## triclinic V2P4S13 (P-1, #2), (10-1)-oriented surface, top layer 7 S, then 2 S, from the bulk band edges
hybrid DFT (HSE06) results
conduction band minimum below the vacuum level: 4.31 eV

## NASICON-type RbSn2(PO4)3, Rb-site vacancy, crystallographic site 3a located at 0, 0, 0
hybrid DFT (HSE06) results
remark: further charges may be stable
acceptor ionization energy (-1/0): 0.67 eV
transition level ε(-1/0) measured down from the CBM: 5.03 eV

## orthorhombic Sr2SnS4 (Ama2, #40), Sn-site vacancy
r2SCAN+rVV10 with HSE06 band edges results
remark: further charges may be stable
zero-phonon line for electron capture in charge state +2: 2.02 eV
lattice reorganization energy λ (e⁻ capture, initial q = +2): 1.35 eV
E_em (radiative e⁻ capture, initial charge +2): 0.68 eV
emission FWHM at 300 K for electron capture in charge state +2: 0.64 eV

## monoclinic SrSiN2 (P2_1/c, #14), substitutional Sm impurity at the Sr site
r2SCAN with HSE06 band edges results
number of unpaired non-4f electrons (q = +1): 0.00
number of unpaired non-4f electrons (q = 0): 1
number of unpaired non-4f electrons (q = -1): 0.00

## 4H-SiC (P63mc), P on C's site next to interstitial C
hybrid DFT (HSE06) results
transition level ε(+1/+2) measured from the VBM: 1.17 eV
transition level ε(+1/+2) measured down from the CBM: 1.97 eV

## tetragonal V5S4 (I4/m, #87), neutral S-site vacancy, in the sulfur-rich limit
DFT (r2SCAN) results
E_f (unrelaxed): 4.09 eV
total moment difference (final − initial): 1 μ_B

## RbBiCr4O14 (P21/c), P on Cr's site, site 4e at 0.23 0.05 0.63, in equilibrium with the phases into which the crystal would decompose
r2SCAN with HSE06 band edges results
formation energy at the VBM for charge state +2: -0.35 eV
formation energy at the VBM for charge state 0: 1.46 eV
formation energy at the VBM for charge state -1: 2.77 eV

## cubic Ca6TaO8 (Fm-3m, #225), (111)-oriented surface, top layer half a plane of Ca, then O
DFT (r2SCAN) results
isotropic surface stress f (tensile positive): -0.3 N/m